First-principles data

- Sr2HgPb (P4/mmm): r2SCAN bulk modulus 32 GPa
- monoclinic Ca₅P₃ (001) (C2/m): r2SCAN+rVV10 surface energy 0.85 J/m2
- monoclinic CuNi₂O₃ (101̄) (C2/m): r2SCAN+U ionization potential 5.14 eV
- orthorhombic Ru₂VO₄F₂ (Pmn2₁): r2SCAN+U formation energy -1.87 eV/atom
- Sc2S3 (Fddd): r2SCAN density 2.89 g/cm³, energy above competing phases -126 meV/atom, cohesive energy 5.58 eV/atom [observed: density = 2.91 g/cm³, cohesive energy = 5.71 eV per atom (heats of formation)]
- CaAl2C2 (P-3m1): derived from diffusion Monte Carlo on cohesion (with LDA's fixed nodes) and from the RPA on formation and cohesion (on r2SCAN's orbitals) shortfall of the RPA's cohesive energy 0.33 eV per atom
- orthorhombic CaLa₂ZrSe₆ (Pnnm): r2SCAN+rVV10 formation energy -2.11 eV/atom
- monoclinic MnV₁₁N₆H₂ (Pm): r2SCAN (remark: the magnetic order is undecided) largest atomic moment 2.83 μB, magnetisation 0.19 T, size of the spin polarisation at Fermi level 14 %, lead of parallel spins over the best other order 1 meV per magnetic atom
- orthorhombic Ti₃BO (Pnma): PBEsol density 5.03 g/cm³, energy above competing phases 23 meV/atom, states at Fermi level 0.75 per eV per atom
- rhombohedral LiCrTc₂O₆ (R3): derived from the RPA on the spins' coupling (on r2SCAN+U's orbitals) lead of the best antiparallel order over parallel spins by the RPA 125 meV per magnetic atom
- rhombohedral Cu₈Os₄Ta₃NbO₂₄ (R3̄): r2SCAN+U bulk modulus 233 GPa
- Nb6WBi (I4/mmm): r2SCAN volume 18.4 Å³/atom